Computed values

formula  symmetry  case  theory  work function [eV]
YCoAl$_2$  -  thin (001)-oriented layer, thickness of about 14 Å, with substitution of the outermost Al by Si  HISS  4.39
Nb6Mo  C2/m  (100) surface, 5.1 Å film  HSE  4.03
(100) MnPt$_7$Ge$_2$ surface  I4/mmm, no. 139  t$_{film}$ = 5.9 Å  HSE  5.07
(110) MgY$_3$Pd$_2$CuAl$_2$ surface  Amm2, no. 38  t$_{film}$ = 7.5 Å  LDA  3.04
(110) MgRh$_2$Al surface  P4/mmm, no. 123  t$_{film}$ = 4.2 Å  GGA-PBEsol  4.43
(101) VMo$_4$Si$_3$ surface  I4/mcm, no. 140  t$_{film}$ = 6.4 Å  r²SCAN  4.29
(10$\bar{1}$1) Y$_4$Rh$_2$Au surface  R$\bar{3}$m, no. 166  t$_{film}$ = 8.2 Å  BEEF-vdW  2.89
(110) AgCu$_4$ surface  P4/nmm, no. 129  t$_{film}$ = 7.6 Å  GGA-PBEsol  4.66
CsF$_2$  -  thin (001)-oriented layer, film thickness ~11 Å  LDA  7.21
(11$\bar{2}$0) Sc$_2$PBi surface  P6$_3$/mmc, no. 194  t$_{film}$ = 7.6 Å  GGA-PBEsol  3.79
(100) CaScTiPt$_2$ surface  I$\bar{4}$m2, no. 119  t$_{film}$ = 8.7 Å  GGA-PBEsol  3.48
(100) Pt$_5$Al surface  C2/m, no. 12  t$_{film}$ = 22.9 Å  rev-vdW-DF2  5.69
(100) LaIrSn$_3$ surface  I4mm, no. 107  t$_{film}$ = 9.5 Å  r²SCAN  4.15
ZrTi2Fe3  P4/mmm  (110) surface, 8.4 Å film  BEEF-vdW  4.42
(110) orthorhombic nickel germanide surface  -  t$_{film}$ = 4.3 Å  optB86b-vdW  4.92
(010) Sc$_2$Co$_2$Si surface  C2/c, no. 15  t$_{film}$ = 10.0 Å  r²SCAN  3.71